Computed values

mTASK predicts that tetragonal SrCdBiH [No. 129] has an onset of strong absorption (10 per μm) of 2.455 eV, a reflectance at 589 nm of 32.33 %, an extinction coefficient at 589 nm of 0.096, a refractive index at 193 nm of 0.866 and an extinction coefficient at 193 nm of 1.886. HSE06 predicts that cubic CeS₂ [No. 225] has an onset of strong absorption (10 per μm) of 2.154 eV, a reflectance at 589 nm of 42.68 %, a refractive index at 589 nm of 4.756, an extinction coefficient at 589 nm of 0.235, a refractive index at 193 nm of 2.081 and an extinction coefficient at 193 nm of 0.669.